Simulation summary

r²SCAN gives Ga<sub>4</sub>Ge<sub>3</sub> (Pm, No. 6) a heat of formation of 0.05 eV atom⁻¹.

r²SCAN gives Zn<sub>2</sub>WO<sub>5</sub> (P2<sub>1</sub>2<sub>1</sub>2, No. 18) a heat of formation of -1.92 eV atom⁻¹.

r²SCAN predicts that Be<sub>3</sub>WN<sub>4</sub> (I-42m, No. 121) has a bulk elastic modulus of 195 GPa.

r2SCAN+U gives Cr<sub>2</sub>Si<sub>5</sub>O<sub>12</sub> (P-1, No. 2) a maximum atomic magnetic moment μ<sub>max</sub> of 2.97 μB, a saturation magnetization of 0.00 T and an energy change from FM to the most stable non-FM ordering of -152 meV per magnetic atom.

r2SCAN+U predicts that Sr2CoPdO4 (Pmn21) has a maximum atomic magnetic moment μ<sub>max</sub> of 2.50 μB, a saturation magnetization of 0.00 T and an energy change from FM to the most stable non-FM ordering of -44 meV per magnetic atom.

r²SCAN gives Ta<sub>7</sub>B<sub>2</sub> (C2/m, No. 12) a net magnetization of 0.00 Bohr magnetons per atom.

r2SCAN+rVV10 predicts that CuSc2O3(TeO3) (Pc) has a heat of formation of -2.39 eV atom⁻¹.

r2SCAN+rVV10 predicts that Sb<sub>4</sub>Te<sub>3</sub> (R-3m, No. 166) has a ρ<sub>calc</sub> of 6.41 g/cm^3, an E<sub>compound</sub> − E<sub>competing</sub> phases of 9 meV/atom, a cohesive energy per atom of 2.76 eV atom⁻¹ and a Fermi-level density of states of 0.03 per eV per atom.

r2SCAN+U gives Ni<sub>2</sub>Ge<sub>3</sub>O<sub>8</sub> (R-3m, No. 166) a ρ<sub>calc</sub> of 5.48 g/cm^3.

r2SCAN+rVV10 gives Cr9Te (P4/mmm) a ρ<sub>calc</sub> of 6.65 g/cm^3, an E<sub>compound</sub> − E<sub>competing</sub> phases of 241 meV/atom, a cohesive energy per atom of 3.46 eV atom⁻¹ and a Fermi-level density of states of 0.30 per eV per atom.

r²SCAN gives the (21-30) surface plane of Ti<sub>2</sub>Pb (P6<sub>3</sub>/mmc, No. 194) a specific surface energy of 1.27 J m-2.

r²SCAN predicts that Ca<sub>3</sub>Y<sub>2</sub>Sb<sub>4</sub> (Cmcm, No. 63) has a ρ<sub>calc</sub> of 4.72 g/cm^3, an E<sub>compound</sub> − E<sub>competing</sub> phases of 151 meV/atom and a cohesive energy per atom of 3.91 eV atom⁻¹.

r2SCAN+rVV10 predicts that Li<sub>3</sub>In<sub>3</sub>Sn<sub>5</sub> (R3m, No. 160) has a heat of formation of -0.23 eV atom⁻¹.

r2SCAN+rVV10 predicts that ScIn<sub>3</sub>Se<sub>6</sub> (C2/m, No. 12) has a theoretical bandgap energy of 1.08 eV.

r²SCAN predicts that MgCdZnO<sub>3</sub> (P2<sub>1</sub>/m, No. 11) has an average volume per atom of 12.5 A^3/atom.

r²SCAN gives LiCu3Al4Te8 (P-4) a bulk elastic modulus of 49 GPa.

r²SCAN gives NaTcO(AsO<sub>4</sub>) (C2/c, No. 15) a maximum atomic magnetic moment μ<sub>max</sub> of 1.41 μB, a saturation magnetization of 0.00 T and an energy change from FM to the most stable non-FM ordering of -256 meV per magnetic atom.

r²SCAN predicts that LiCoPd<sub>2</sub>Be<sub>2</sub> (P4/mmm, No. 123) has a heat of formation of -0.37 eV atom⁻¹.

r²SCAN predicts that V<sub>4</sub>CrRh (P4<sub>2</sub>/mmc, No. 131) has a heat of formation of -0.19 eV atom⁻¹.

r²SCAN predicts that Ta<sub>13</sub>Ge<sub>2</sub> (Pnnm, No. 58) (no spin) has a theoretical bandgap energy of 0.00 eV.

r2SCAN+U predicts that CFeO4Tl (Pbcm, #57) has a maximum atomic magnetic moment μ<sub>max</sub> of 3.66 μB, a saturation magnetization of 0.00 T and an energy change from FM to the most stable non-FM ordering of -228 meV per magnetic atom.

r²SCAN predicts that TaMo<sub>2</sub>C<sub>2</sub> (P-3m1, No. 164) has a net magnetization of 0.00 Bohr magnetons per atom.

r²SCAN predicts that TiSi3 (P21/c) has an average volume per atom of 15.8 A^3/atom.

r2SCAN+rVV10 predicts that Ru<sub>2</sub>Pd<sub>3</sub>Sb<sub>5</sub> (Pmn2<sub>1</sub>, No. 31) has a net magnetization of 0.00 Bohr magnetons per atom.